HSE06 (relaxed in HSE06) gives a-In-Mg-O (In:Mg = 5:1) containing an H_i defect (remark: a learned potential made the glass; not checked against measurements; the RPA puts such levels lower in energy) a σ[ε(+1/-1)] over sites (q = -1: hydride only) of 0.20 eV.
r2SCAN+rVV10//rev-vdW-DF2 gives H2O adsorbed on Ir(111) with a precoverage of 2.9 CH2CHCH2 nm⁻² (in-plane cell area 1.03 nm²) (remark: the same calculation in rev-vdW-DF2 missed its lab check on clean surfaces) an adsorption energy E_ads (negative = bound) of -0.47 eV.
LAK on r2SCAN geometries predicts that an O atom (bonded to 2 In and 2 Zn; 3.06 Å from the defect) at an O vacancy with one H 2.7 Å away (charge -1; as H on metal; the missing O was bonded to 1 In, 1 Ga and 1 Zn; the metals nearest to the vacant site are In at 1.3 Å, Ga at 1.6 Å, Zn at 2.7 Å, In at 3.1 Å and Ga at 3.4 Å) in amorphous phase of InGaZnO4 (270 K/ps quench) (remark: such values missed their lab check; a learned potential made the glass; metals trap two of the electrons, and in HSE06 such forms are almost never as stable as charge +1; the sign means little, as η is near 1) has a ¹⁷O quadrupolar coupling constant C_Q of 1.84 MHz.
PBEsol predicts that the band of the antisymmetric N-H stretch of NH2 bonded to Hf (3 modes per cell) at the reacting site before the step N-H* + N-Hf(NH2)3* → (N)2Hf(NH2)2* + NH3 (earlier: HfCl4 binds at N-H and loses Cl as HCl, then NH3 replaces the grafted group's Cl with NH2, releasing HCl (three times)) on β-Si3N4(0001) with 6.0 NH2 and 6.0 NH per nm² (1.5 nm² cell) (remark: not checked against measurements) has an I_IR per cell (E ⊥ surface) of 0.2 km/mol.